First-principles data

crystal; symmetry; functional; result
Y4Zr3O12; P-1, triclinic; perturbation theory (r²SCAN); ε_inf specified in the AMSET settings 4.2
Cd3Te2Se; Cc, monoclinic; r²SCAN with independent particles and HSE06's gap, at long wavelengths; "IPA birefringence Δn(0) in the static limit 0.001; long-wavelength refractive index (IPA) 2.62"
Gd5Ru2O12; C2/m, monoclinic; r²SCAN; "mean free path above which phonons carry half of the heat at 300 K (Boltzmann transport, r²SCAN) 74.5 nm; relative weight of four-phonon processes in the scattering of heat-conducting phonons at 300 K (r2SCAN Boltzmann transport) 3.0 %"
LuCuO2 (10-10); P6_3/mmc, hexagonal; r²SCAN; ionization potential 4.88 eV